| formula | symmetry | system | method | remark | highest spin magnetic moment among all atomic sites [μB] |
|---|---|---|---|---|---|
| Li$_{5}$TaO$_{5}$ | C2/m, #12 | Ta-site W, 1 in 6 | DFT-PBEsol | doubtful | 0.339 |